GGA-PBEsol gives a Ge substitutional on Ga (site 1 of 4) in ordered In0.375Ga0.625P (space group Fmm2) (1 in every 10 substituted) a substitution energy of 1.46 eV.

HSE gives a Li substitutional on Mg in MgYSn2 (space group P4/mmm) (1 in every 8 substituted) a substitution energy of -0.30 eV.

DFT-LDA predicts that a Pb substitutional on Mg (site 1 of 5) in Mg15Y (space group P-6m2) (1 in every 45 substituted) (remark: doubtful: it includes the strain energy of another functional's geometry) has a substitution energy of -0.34 eV.

MACE-MPA-0 (machine-learned potential) gives an O substitutional on S in luzonite Cu3AsS4 (1 in every 16 substituted) a substitution energy of -0.79 eV.

HSE predicts that an As substitutional on Ga in MAX-phase Ta2GaC (1 in every 8 substituted) (remark: doubtful) has a substitution energy of 0.64 eV.

PET-MAD-S 1.6 (machine-learned potential) gives a Re substitutional on Ti in TiN (titanium nitride) (1 in every 16 substituted) a substitution energy of 5.06 eV.

PET-MAD-S 1.6 (machine-learned potential) gives La substituting for Sr in SrPt4P6 (space group C2/c) (1 in 4) a substitution energy of -1.03 eV.

r²SCAN predicts that a Sn substitutional on Cr in Cr2InTe4 (space group I4_1/amd) (1 in every 8 substituted) has a substitution energy of 0.97 eV.

r²SCAN gives La substituting for Sr in SrCaGe (space group P31m) (1 in 9) a substitution energy of 0.23 eV.

HSE predicts that As substituting for Ge in V6AlGe (space group Pm-3) (1 in 4) (remark: doubtful) has a substitution energy of -0.87 eV.

MACE-MPA-0 (machine-learned potential) predicts that a Sn substitutional on Hg in CdHgZnS3 (space group P2_1) (1 in every 6 substituted) has a substitution energy of 0.15 eV.

HSE gives a Ge substitutional on Ga (next to 2 As and 2 P) in Ga3Al4PAs6 (space group Cm) (1 in every 6 substituted) (remark: doubtful: it includes the strain energy of another functional's geometry) a substitution energy of 1.84 eV.

r²SCAN gives a Pt substitutional on Rh in HfRh4Zn2Al (space group P4/mmm) (1 in every 16 substituted) a substitution energy of -0.21 eV.

PET-OMat-S (machine-learned potential) predicts that a Co substitutional on Fe in L12 Fe3Ge (1 in every 24 substituted) has a substitution energy of 0.09 eV.

MACE-MPA-0 (machine-learned potential) gives Co substituting for Ti in 1T-TiTe2 (space group P-3m1) (1 in 9) (remark: doubtful: it includes the strain energy of another functional's geometry) a substitution energy of 2.29 eV.

PET-OMat-S (machine-learned potential) gives a Mn substitutional on Ti (next to 8 Ga and 4 Ti) in Ti3Ga5 (space group Pmmm) (1 in every 12 substituted) a substitution energy of 0.89 eV.

HSE predicts that a Bi substitutional on Sr in NaCl-type strontium oxide (1 in every 16 substituted) (remark: doubtful: it includes the strain energy of another functional's geometry) has a substitution energy of 6.29 eV.

r²SCAN predicts that Ni substituting for Cu in θ-CuGa2 (space group P4/mmm) (1 in 8) (remark: doubtful) has a substitution energy of -0.74 eV.

DFT-LDA predicts that a Sb substitutional on Sc (site 1 of 2) in Sc2S3 (scandium(III) sulfide) (space group Fddd) (1 in every 16 substituted) (remark: doubtful: it includes the strain energy of another functional's geometry) has a substitution energy of 4.65 eV.

GGA-PBEsol gives a Se substitutional on S in CuIn2AsS2 (space group I-4m2) (1 in every 10 substituted) a substitution energy of 0.16 eV.

r2SCAN+D3(BJ) predicts that a Sn substitutional on S in GeS2 (germanium disulfide) (space group P4_2/nmc) (1 in every 16 substituted) has a substitution energy of 1.40 eV.

HSE predicts that a Pb substitutional on Nb in wolframite indium niobate (1 in every 4 substituted) (remark: doubtful: it includes the strain energy of another functional's geometry) has a substitution energy of 10.18 eV.

r²SCAN predicts that a Pb substitutional on Mo (site 2 of 4) in TaMo15 (space group Pm-3m) (1 in every 30 substituted) has a substitution energy of 2.11 eV.

r²SCAN predicts that a Cd substitutional on Zn in zinc metasilicate ilmenite (1 in every 8 substituted) has a substitution energy of 1.20 eV.

rVV10 gives a Se substitutional on S (site 2 of 3) in ordered GaTe0.625S0.375 (space group P3m1) (1 in every 9 substituted) a substitution energy of 0.15 eV.

r²SCAN predicts that a Ge substitutional on Ga in Hf6RuGa2 (space group P-62m) (1 in every 6 substituted) has a substitution energy of -0.58 eV.

MS0 gives a Li substitutional on Hg in zinc blende mercury selenide (space group F-43m) (1 in every 16 substituted) (remark: doubtful: it includes the strain energy of another functional's geometry) a substitution energy of -1.31 eV.

MACE-MPA-0 (machine-learned potential) gives Mo substituting for W (6-fold site) in a sheet of WSTe (1 in 12) a substitution energy of -0.52 eV.

vdW-DF-cx predicts that a La substitutional on Sc in 2H-ScCuO2 (1 in every 8 substituted) has a substitution energy of 1.91 eV.

HSE gives a La substitutional on Ca (next to 8 Ge and 4 Pt) in Ca2PtGe3 (space group P6/mmm) (1 in every 8 substituted) (remark: doubtful: it includes the strain energy of another functional's geometry) a substitution energy of -0.80 eV.

GGA-PBEsol gives a Sb substitutional on Te in Ra2TeF2 (space group I4/mmm) (1 in every 5 substituted) (remark: doubtful: the cell's symmetry or starting geometry may have kept it from a lower structure) a substitution energy of 2.41 eV.

GGA-PBEsol predicts that a Cs substitutional on Ba (8-fold site) in Ba3Zn2Sn2 (space group C2/m) (1 in every 12 substituted) has a substitution energy of 1.35 eV.